Simulation summary

At the LDA level, phosphorus incorporated on the sulfur sublattice (next to 3 Sn) in S2SnTe2Ti (space group P3m1) (1 out of 8) (remark: doubtful: it includes the strain energy of another functional's geometry) shows a substitution energy of 1.2 eV.

At the RPBE level, the HgSSeZn(11-20) surface (space group P3m1) (4.0 Å thin film) shows an electron affinity of 3.3 eV.

According to PBE0, orthorhombic BaH2 has a computed widest gap near the Fermi level of 4.516 eV and a computed gap between filled and empty levels of 4.516 eV.

At the LDA level, Cu7Ni5Al4 (space group P-43m) shows a density of states within about 0.4 eV of the Fermi level of 0.434 states/eV per atom.

At the PBEsol level, CoNiPt2 (space group Pmmm) shows a lattice constant a of 2.666 Å, a lattice constant b of 3.620 Å and a lattice constant c of 5.336 Å.

At the PET-OMAD-S+D3(BJ) (machine-learned potential) level, a neutral selenium self-interstitial in rhombohedral Sb2Se3 (Sb-rich environment, 35 atoms per supercell) shows a formation energy of 2.1 eV.

At the PBEsol level, the AlCo(11-20) surface (space group P-6m2) (8.1 Å thin film) shows a mean distance to the nearest neighbour of 2.368 Å, a distance between the film's outermost nuclei of 6.991 Å and a shortest distance between two atoms of 2.317 Å.

According to PBE0, AgF5Li4 (space group C2/m) has a computed widest gap near the Fermi level of 5.497 eV and a computed gap between filled and empty levels of 5.497 eV.

At the PBE0 level, MnZnS2 (space group Cm) shows a computed widest gap near the Fermi level of 3.778 eV, a computed gap between filled and empty levels of 3.778 eV and a largest spin moment on one atom of 4.394 μB.

At the SevenNet-0 (machine-learned potential) level, the (11-20) surface of NaNCO (space group R3m) (5.2 Å film) shows a surface energy of 0.2 J/m2.

At the r²SCAN level, a neutral vacant germanium site in GeSi2Sn (space group P-4m2) (32-atom cell, chemical potentials of the pure elements) shows a formation energy of 3.8 eV.

At the optB86b-vdW level, a two-dimensional (2D) nanosheet of P2Pd3S8 (space group P-3m1) (3-layer stack) shows an electron affinity of 4.9 eV.

At the PBE level, the B20 FeSi(001) surface (8.9 Å thin film) (remark: doubtful) shows a work function of 4.6 eV.

At the r2SCAN+rVV10 level, a (001)-oriented surface of nisbite (NiSb2) (9.7 Å thin film) shows a density of states within about 0.2 eV of the Fermi level of 0.490 states/eV per atom.

At the LDA level, the Al2O3(11-20) surface (space group R-3) (9.6 Å thin film) shows an ionization energy of 7.7 eV.

According to HSE06@PBE, the MgS2Zn(11-20) surface (space group R3m) (3.9 Å thin film) has an electron affinity of 2.9 eV.